First-principles data

| Formula | Symmetry | Method | Remark | Enthalpy of mixing ΔH_mix from the Pm-3m end members Sc3GaO and Bi3GaO [meV/atom] |
|---|---|---|---|---|
| ScBi5Ga2O2 | I4/mmm | r2SCAN | doubtful: the cell and its end members may not have kept one structure | -89.94 |